Calculated properties

With DFT-r2SCAN, we obtain for Ir diffusing interstitially in WSi2 (tungsten silicide) (I4/mmm) a Bader charge of Ir (in the lowest state) of -3.28 e, a magnetic moment of Ir (in the lowest state) of 0 μB, a relaxation volume (in the lowest state) of 28.0 Å³, a shortest Ir-Si distance (in the lowest state) of 2.17 Å and a shortest Ir-W distance (in the lowest state) of 2.67 Å. With DFT-r2SCAN, we obtain for a nearest-neighbor Be_Al–V_N pair in wurtzite aluminium nitride (P63mc) (charge -1, Cs symmetry) a mean distance from Be to 3 N neighbours (for the defect's Be) of 1.722 Å and a net spin moment of 1 μB. With PBEsol (partly with r2SCAN force constants) + T-matrix and Boltzmann transport, we obtain for Cd_Ga in β-gallia (octahedral Ga site, charge -1, no free-carrier scattering, 1e20 defects/cm³) (remark: the same calculation in r2SCAN missed its lab check on dopants that give free carriers; the defect's scattering is probably a little low) a mean phonon-defect scattering rate from the force-constant change alone (1.5 THz) of 1.4 ns⁻¹, a mean phonon-defect scattering rate from the force-constant change alone (2 THz) of 6.8 ns⁻¹, a mean phonon-defect scattering rate from the force-constant change alone (3 THz) of 64 ns⁻¹, a mean phonon-defect scattering rate from the force-constant change alone (4 THz) of 56 ns⁻¹ and a mean phonon-defect scattering rate from the force-constant change alone (6 THz) of 49 ns⁻¹. With HSE06 on r2SCAN geometries, we obtain for Se-substituted GaP (F-43m, P-site dopant fraction 6.25%, dopant concentration 1.5×10²¹ cm⁻³) (periodic array of neutral dopants, at the undoped r2SCAN lattice, no spin-orbit coupling) (remark: not checked against measurements; the sampled k-points may miss some valleys) a Fermi level above the conduction band edge of 0.387 eV. Calculations on Si3H8* → SiH3SiHSiH3* + H* on Co/Si-terminated CoSi(100) with 4.3 preadsorbed PF3 per nm² (1.17 nm² cell) with harmonic transition-state theory on optB88-vdW//rev-vdW-DF2 (remark: the same calculation in rev-vdW-DF2 missed its lab check on clean surfaces' barriers; an adsorbate has partly split; further bonds break past the saddle) yield a log10 of the backward rate constant in s⁻¹ (300 °C, per site at unit coverages) of 5.0. Calculations on interstitial vanadium in diamond-cubic germanium (Fd-3m) (at the measured lattice, charge +2, spin 3/2, about Td symmetry, nucleus: Ge with 4 Ge at 2.44 Å, 5.02 Å from the atom with the most spin, mean of 4 alike) with DD-PBE0 on HSE06 geometries (remark: the isotropic part lacks core polarization) yield an isotropic ⁷³Ge hyperfine coupling a of -4.18 MHz and an axial ⁷³Ge hyperfine coupling b (A∥ = a + 2b) of -0.25 MHz. Calculations on an unsupported (111) nanosheet comprising 6 cationic layers of m-HfO2 (P21/c) (bare, doped with 1 Si for Hf per 49 Å² cell, dopants in the middle layers) with r2SCAN+rVV10 (remark: not checked against measurements) yield a solution energy (taking up α-cristobalite and giving off monoclinic HfO2) of 2.183 eV per Si and a magnitude of the change on doping in the vacuum-level step of 0.29 eV. With LC-ωPBE-D3(BJ)/SMD//B3LYP-D4, we obtain for the aqueous cleavage of the Si-C bond of Si(OH)2-CH2 in the ring Si(OH)2CH2(SiH2CH2) (a cluster model of SiC or SiCO) by HF (3 further explicit waters, etchant at 1 mol/L, an alternative to the lowest path found, dissociative path) (remark: this method missed its lab check; rough, as a constrained structure stands in for a saddle) a Gibbs energy barrier at 25 °C (largest rise from the reactants or any minimum reached first) of 114.7 kJ/mol.